DFT results

We ran r²SCAN on AuMgCl3 [R-3] (remark: doubtful: it relaxed to a cell whose proportions differ from the given one's by over 8%) and found that its electron band mass is 0.52 mₑ. We ran LAK on TeAsBr [C2/m] and found that its electron band mass is 0.27 mₑ. We ran HSE06+D3 on C34H16 [P21/c] (-1.5% equibiaxial strain in (001)) and found that its electron band mass is 1.21 mₑ. When C13H11Br2N2Sb [Cm] is calculated with DFT-LDA (remark: doubtful), the electron band mass is 3.83 mₑ. We ran vdW-DF2 on Mg2CaBN3 [I4/mmm] and found that its electron band mass is 0.28 mₑ. We ran HSE06+D3(BJ) on C10H14O4Pt [P-1] (at 2 GPa) and found that its electron band mass is 2.24 mₑ. We ran r2SCAN+D3(BJ) on Sb4TeSe3I4 [P3m1] and found that its electron band mass is 1.47 mₑ. When ZrBi2Au2O4Se2 [I4/mmm] is calculated with r2SCAN+D3(BJ) (remark: doubtful: two programs disagree under rev-vdW-DF2), the electron band mass is 0.32 mₑ. We ran r2SCAN+rVV10 on CaInBr3 [Pnma] and found that its electron band mass is 0.64 mₑ. We ran r2SCAN+D3(BJ) on Ge2H7N3O2 [P-1] and found that its electron band mass is 1.56 mₑ. We ran GGA-PBEsol on Ba4CuAuAs2 [P4/mmm] (remark: doubtful: the gap is so narrow that the bands may be inverted) and found that its electron band mass is 0.11 mₑ. We ran LMBJ on AgBC4As4 [P-43m] and found that its electron band mass is 2.08 mₑ. We ran r2SCAN+D3(BJ) on C13H10N4O5 [C2] (P = 1 GPa) (remark: doubtful) and found that its electron band mass is 3.20 mₑ. When C8H7BrO2 [P-1] (P = 6 GPa) is calculated with GAM, the electron band mass is 4.70 mₑ. When Mg2Cd3Te5 [R3m] is calculated with WC, the electron band mass is 0.10 mₑ. We ran r²SCAN on HgPb3Te4 [C2/c] (P1 chemical order, 42% hetero-pairs) and found that its electron band mass is 0.19 mₑ. We ran rVV10 on C6Cl4S4 [P21/c] and found that its electron band mass is 1.51 mₑ. We ran rVV10 on C2H4N2NiO4 [P21/c] (remark: not the ground state; doubtful) and found that its electron band mass is 9.17 mₑ. We ran mBJ on InAgTe2 [Pca21] and found that its electron band mass is 0.09 mₑ. We ran HSE on TiAg3F7 [R3m] and found that its electron band mass is 0.68 mₑ. We ran r²SCAN on Li14P2N6O3 [P-3] (-2.4% equibiaxial strain in (0001)) and found that its electron band mass is 0.68 mₑ. We ran mBEEF on α-CdUO4 (+3% equibiaxial strain in (0001)) (remark: doubtful) and found that its electron band mass is 3.90 mₑ. When C3BrN [P21/m] (P = 8 GPa) is calculated with rev-vdW-DF2, the electron band mass is 0.72 mₑ. We ran GGA-PBEsol on GaBi2S4I [C2/m] and found that its electron band mass is 0.38 mₑ. When La2Cs2OSe3 [P3m1] is calculated with r²SCAN, the electron band mass is 0.71 mₑ. We ran DFT-LDA on NbKO3 [P4mm] (shear strain of +3.6% between the [110] and [001] directions) (remark: doubtful: the cells may differ in a second way, such as a distortion that only some of them made, so their differences needn't come from the stated change) and found that its electron band mass is 0.41 mₑ. When Pb3CdSe2Te2 [R-3m] (-1.5% biaxial strain in the (11-20) plane) is calculated with GGA-PBEsol, the electron band mass is 0.15 mₑ. When Ba4SbBr5 [C2/m] is calculated with r²SCAN, the electron band mass is 0.77 mₑ. We ran PBEsol+D3(BJ) on C14H14Cl2HgN2O [P-1] (remark: doubtful) and found that its electron band mass is 3.81 mₑ. We ran HSE on NaHCl2 [Pnnm] (ε_[010] = +1.5%, uniaxial) and found that its electron band mass is 0.42 mₑ. When Li4H16PN3C4O12 [P1] is calculated with rVV10 (remark: doubtful: it relaxed to a cell whose proportions differ from the given one's by over 8%), the electron band mass is 3.70 mₑ. When Nb6Ti7Li2O30 [P3] (ε_[1-100] = -3%, uniaxial) is calculated with HSE, the electron band mass is 2.68 mₑ.